DFT results

| compound | space group | functional | principal EFG component V_zz at the Ca site [×10²¹ V/m²] | Ca quadrupolar asymmetry parameter η_Q | magnitude of the Ca quadrupole coupling constant [MHz] | highest Ca NQR frequency [MHz] | principal EFG component V_zz at the Sn site [×10²¹ V/m²] | Sn quadrupolar asymmetry parameter η_Q |
|---|---|---|---|---|---|---|---|---|
| SnAl4Zn3Ca2 | P-4m2 | r2SCAN | 1.37 | 0.36 | 1.36 | 0.287 | -7.86 | 0.00 |